Simulation summary

amorphous Si52N31H17 at 2.499 g/cm³
functional: DFT (r2SCAN)
remark: a learned potential made the glass
static dielectric constant: 10.2

amorphous As24Ge5Se66S5
functional: DFT (r2SCAN)
remark: a learned potential made the glass
static dielectric constant: 9.75

a-In–Zn–Sn–O (18.2 at.% In, 12.1 at.% Zn, 10.1 at.% Sn and 59.6 at.% O)
functional: DFT (r2SCAN)
remark: a learned potential made the glass
static dielectric constant: 15.3

a-Y–Ta–Ti–O (20.9 at.% Y, 11.5 at.% Ta, 2.4 at.% Ti and 65.1 at.% O)
functional: r2SCAN with HSE06's shift
remark: a learned potential made the glass
calculated Tauc gap: 4.81 eV
refractive index at a wavelength of 633 nm: 2.054

a-Ta–Ti–O (22.2 at.% Ta, 7.4 at.% Ti and 70.4 at.% O)
functional: r2SCAN with HSE06's shift
remark: a learned potential made the glass
calculated Tauc gap: 4.36 eV
refractive index at a wavelength of 633 nm: 2.172

amorphous Sn51In30W19 oxide
functional: DFT (r2SCAN)
remark: a learned potential made the glass
static dielectric constant: 17.4

amorphous Al52Si40Sr8 oxide
functional: a learned potential
density ρ: 2.731 g/cm3
atomic number density: 74.35 atoms/nm³
mean cation co-ordination number: 4.384

a-Hf–Ta–La–O (13.1 at.% Hf, 11.5 at.% Ta, 8.2 at.% La and 67.2 at.% O)
functional: r2SCAN with HSE06's shift
remark: a learned potential made the glass
calculated Tauc gap: 5.00 eV
refractive index at a wavelength of 633 nm: 2.099